With r2SCAN+rVV10//rev-vdW-DF2, we obtain for the dissociation of adsorbed HCOOH to adsorbed COOH and H on Rh(211) with 1.7 preadsorbed acetylacetonate ligands per nm² (1.78 nm² cell, acac: acetylacetonate) (remark: the same calculation in rev-vdW-DF2 missed its lab check on clean surfaces' barriers; no saddle, as the path falls straight to the products; the slab's lower magnetic state isn't used) an energy of the proposed path's top above the adsorbed reactant of 0.08 eV and an energy of the proposed path's top above the separately adsorbed products of 1.12 eV.
Calculations on the reaction Ru(C6H6)(chd)* → Ru(C6H6)* + chd* on Al-terminated RuAl(100) precovered with 14.9 Al per nm² (1.61 nm² cell, chd: 1,3-cyclohexadiene) with r2SCAN+rVV10//rev-vdW-DF2 (remark: the same calculation in rev-vdW-DF2 missed its lab check on clean surfaces' barriers; the barrier may be too high, as the path starts above the reactants' lowest state; the layer is metastable; no saddle, and the path may rise further) yield an energy of the proposed path's top above the adsorbed reactant of 3.21 eV and an energy of the proposed path's top relative to the gas-phase reactant of 2.40 eV.
With r2SCAN+rVV10//rev-vdW-DF2, we obtain for the reaction Sc(MeCp)3* → Sc(MeCp)2* + (MeCp)* on Al/Sc-terminated Al3Sc(111) precovered with 2.0 (MeCp) per nm² (surface cell area 2.03 nm²) (remark: the same calculation in rev-vdW-DF2 missed its lab check on clean surfaces' barriers; the surface itself rearranges; the barrier may be too high, as the path starts above the reactants' lowest state; the layer rearranges into a higher form than its reference, and a lower one may exist; no saddle, and the path may rise further) an energy of the proposed path's top above the adsorbed reactant of 0.47 eV.
Calculations on N2O(a) → NO(a) + N(a) on Ir(111) precovered with 1.9 hexafluoroacetylacetonato ligands/nm² (1.61 nm² cell, hfac: hexafluoroacetylacetonate) with r2SCAN+rVV10//rev-vdW-DF2 (remark: the same calculation in rev-vdW-DF2 missed its lab check on clean surfaces' barriers; the barrier may be far too high, as the top wasn't joined to the reactant; no saddle, as the path falls straight to the products) yield an energy of the proposed path's top above the adsorbed reactant of 0.48 eV, an energy of the proposed path's top above the separately adsorbed products of 1.70 eV and an energy of the proposed path's top relative to the gas-phase reactant of -0.25 eV.
With RPBE//rev-vdW-DF2, we obtain for the reaction Zr(CH3C(CH2)CH3)Cp2Cl* → ZrCp2Cl* + CH3C(CH2)CH3* on Al-terminated D023-ZrAl3(110) (remark: no saddle was found on the path) an energy of the proposed path's top above the adsorbed reactant of 0.57 eV.
With r2SCAN+rVV10//rev-vdW-DF2, we obtain for the reaction MoO2Cl2* → MoOCl2* + O* on Si-terminated Mo3Si(110) precovered with 7.4 CH3 per nm² (1.35 nm² cell) (remark: the same calculation in rev-vdW-DF2 missed its lab check on clean surfaces' barriers; the surface itself rearranges; the layer rearranges into a higher form than its reference, and a lower one may exist; the layer has a lower arrangement that the search missed; the barrier may be far too high, as the path may not begin at the reactant's lowest pose; the barrier may be far too high, as the top wasn't joined to the reactant; no saddle, as the path falls straight to the products) an energy of the proposed path's top above the adsorbed reactant of 0.78 eV.
Calculations on the elementary step SiH2I2* → SiH2I* + I* on the EtCp-precovered (3.4 per nm²) Si-terminated CoSi2(111) surface (surface cell area 1.49 nm²) with rev-vdW-DF2 (remark: this method missed its lab check on clean surfaces' barriers; the layer has a lower arrangement that the search missed; a lower path may have been missed; no saddle, and the path may rise further) yield an energy of the proposed path's top above the adsorbed reactant of 2.20 eV and an energy of the proposed path's top relative to the gas-phase reactant of 1.72 eV.
Calculations on the reaction AlH3(N(CH3)3)* → AlH3* + N(CH3)3* on Al/Co-terminated CoAl(110) precovered with 6.6 Cl per nm² (surface cell area 0.91 nm²) with optB88-vdW//rev-vdW-DF2 (remark: the same calculation in rev-vdW-DF2 missed its lab check on clean surfaces' barriers; the layer rearranges into a higher form than its reference, and a lower one may exist; no saddle was found on the path) yield an energy of the proposed path's top above the adsorbed reactant of 1.01 eV.
Calculations on the reaction SiH3SiH2* → SiH3* + SiH2* on Si-terminated IrSi(011) (axes b < a < c) precovered with 10.2 F per nm² (surface cell area 1.57 nm²) with r2SCAN+rVV10//rev-vdW-DF2 (remark: the same calculation in rev-vdW-DF2 missed its lab check on clean surfaces' barriers; the surface itself rearranges; the layer rearranges into a lower form than its reference; an adsorbed state may be short-lived; the layer has a lower arrangement that the search missed; counts from the reactant's rearranged layer; the top may be too high, as its layer is in a higher form than the reactant's; the search may have missed a lower arrangement of the layer; may include a further rebuilding of the surface; the barrier may be far too high, as the top wasn't joined to the reactant; no saddle, as the path falls straight to the products) yield an energy of the proposed path's top above the adsorbed reactant of 1.56 eV.
Calculations on the reaction Mo(CH2CHCHCH2)3* → Mo(CH2CHCHCH2)2* + CH2CHCHCH2* on Mo(110) with RPBE//rev-vdW-DF2 (remark: the barrier may be far too high, as the path may not begin at the reactant's lowest pose; no saddle, as the path falls straight to the products) yield an energy of the proposed path's top above the adsorbed reactant of 1.36 eV.
With r2SCAN+rVV10//rev-vdW-DF2, we obtain for the reaction AlH3(N(CH3)3)* → AlH3* + N(CH3)3* on Al/Ir-terminated IrAl(110) precovered with 15.6 Ir per nm² (surface cell area 1.02 nm²) (remark: the same calculation in rev-vdW-DF2 missed its lab check on clean surfaces' barriers; a bond is so stretched that an adsorbate may be little more than its pieces; an adsorbed state may be short-lived; it may split as it lands; no saddle, and the path may rise further) an energy of the proposed path's top above the adsorbed reactant of 2.21 eV.
Calculations on the elementary step Al(C2H5)3* → Al(C2H5)2* + C2H5* over the Al termination of Al3Ti(110) in the presence of preadsorbed chlorine (10.0 atoms/nm²) (surface cell area 1.4 nm²) with r2SCAN+rVV10//rev-vdW-DF2 (remark: the same calculation in rev-vdW-DF2 missed its lab check on clean surfaces' barriers; the surface itself rearranges; the layer has a lower arrangement that the search missed; may include a further rebuilding of the surface; no saddle was found on the path) yield an energy of the proposed path's top above the adsorbed reactant of 0.39 eV.
Calculations on the reaction Cu(P(CH3)3)(acac)* → Cu(P(CH3)3)* + acac* on Al-terminated θ-CuAl2(001) precovered with 2.7 CH3CH(CH2)CH3 per nm² (1.83 nm² cell, acac: acetylacetonate) with r2SCAN+rVV10//rev-vdW-DF2 (remark: the same calculation in rev-vdW-DF2 missed its lab check on clean surfaces' barriers; the surface itself rearranges; a bond is so stretched that an adsorbate may be little more than its pieces; the layer rearranges into a higher form than its reference, and a lower one may exist; an adsorbed state may be short-lived; it may split as it lands; the search may have missed a lower arrangement of the layer; no saddle, as the path falls straight to the products) yield an energy of the proposed path's top above the adsorbed reactant of 0.17 eV.